First-principles data

crystal  space group  system  theory  remark  result
Mo2SSe5W  Cm  freestanding sheet, 1-layer  TASK  doubtful  conduction band minimum below the vacuum level 3.70 eV
Y4IrIn intermetallic  F-43m  point defect Rh_Ir, 1 in every 4 substituted  r2SCAN+rVV10  -  ΔE_sub 0.22 eV
cobalt platinum germanide CoPtGe4  R-3m  (11-20) surface plane, 6.1 Å thick film  r2SCAN+rVV10  -  computed E_g 0.00 eV
B2Ba2MnO6 (010)  C2/m  8.0 Å thick film  HISS  not the ground state  largest atomic spin magnetic moment 4.431 Bohr magnetons
YPd2Sb  P63/mmc  (11-20) surface, 11.3 Å film  HSE03  doubtful: it includes the strain energy of another functional's geometry  specific surface energy 1.14 J/m^2
Ir2Si  Pnma  Cu substituting for Si, 1 in 8  PBEsol  -  density of electronic states g(E) within roughly 0.4 eV on either side of the Fermi level 0.532 states/eV per atom
zirconium nitride Zr4N5  -  (100)-oriented film, ~11 Å thick, outermost N replaced by O  PBEsol  -  density of electronic states g(E) within roughly 0.2 eV on either side of the Fermi level 0.216 states/eV per atom
ordered Ge0.6875Si0.3125  P1  point defect C_Ge (site 1 of 11), 1 in every 44 substituted  r2SCAN  -  a 3.930 Å; lattice parameter b 6.808 Å; unit-cell parameter c 13.04 Å; average of the 4 shortest interatomic distances from the doping site 2.084 Å; volume change per atom -1.872 %
chalcopyrite AgAlS2  -  point defect Te_Al, 1 in every 10 substituted  r2SCAN  -  a 5.723 Å; unit-cell parameter c 10.59 Å; average of the 4 shortest interatomic distances from the doping site 2.677 Å; volume change per atom 2.110 %
Zr2PdGe2  P4/mbm  neutral B interstitial, 30-atom cell, from the pure elements  PBEsol  -  energy of formation -0.09 eV
ordered Sc0.375Ga0.625N  I-4m2  -  HSE06  -  computed E_g 3.38 eV
Br3IrTe6  R-3c  point defect Co_Ir, 1 in every 4 substituted  r2SCAN+rVV10  -  a 14.78 Å; unit-cell parameter c 9.809 Å; average of the 6 shortest interatomic distances from the doping site 2.613 Å; volume change per atom -0.608 %
lanthanum phosphide La3P2  R-3m  (11-20) surface plane, 4.1 Å thick film  PET-OMAD-S (machine-learned potential)  -  specific surface energy 0.79 J/m^2
pyrochlore O7V2Y2  -  point defect Sc_V, 1 in every 8 substituted  HSE06  doubtful: it includes the strain energy of another functional's geometry  ΔE_sub -0.98 eV
PtSnS  Pca21  (100) surface, 6.1 Å film  HSE06  -  conduction band minimum below the vacuum level 4.44 eV
Au6Ag2In intermetallic  C2/m  (010) surface plane, 6.3 Å thick film  PBEsol  -  computed E_g 0.00 eV
ordered Sn0.0625Ge0.375Si0.5625  Pm  point defect Li_i^{×}, 32-atom host supercell  HSE06  -  computed maximum gap around the Fermi energy 0.442 eV; computed energy gap between occupied and unoccupied states 0.000 eV
monoclinic NiO4W (010)  -  11.2 Å thick film  HSE06  not the ground state  conduction band minimum below the vacuum level 5.49 eV
tin telluride Sn5Te7  P-3m1  point defect In_Sn (site 2 of 3), 1 in every 15 substituted  rVV10  -  density of electronic states g(E) within roughly 0.4 eV on either side of the Fermi level 0.576 states/eV per atom
Pb2Se3Sn2Te  Cm  -  SOGGA11  -  computed E_g 0.60 eV
Ge3Pt4SiTi4  Cm  point defect V_Ti^{×} (site 1 of 4), 36-atom host supercell  HSE06  -  computed maximum gap around the Fermi energy 0.957 eV; computed energy gap between occupied and unoccupied states 0.176 eV
PdFeOTe  P4/nmm  (101) surface, 3.5 Å film  HSE06  doubtful: the cells may differ in a second way, such as a distortion that only some of them made, so their differences needn't come from the stated change  density of electronic states g(E) within roughly 0.2 eV on either side of the Fermi level 0.347 states/eV per atom; spin polarisation in the vicinity of the Fermi level 15.11 %; largest atomic spin magnetic moment 3.206 Bohr magnetons
ordered In0.25Al0.75Sb  I-42m  point defect In_Al^{×} (site 2 of 2), vs. pure elements, 32 atoms/cell  PET-MAD-S 1.6+D3(BJ) (machine-learned potential)  -  energy of formation 0.14 eV
Ca3La5 intermetallic  P4/mmm  -  WC  -  density of electronic states g(E) within roughly 0.4 eV on either side of the Fermi level 1.487 states/eV per atom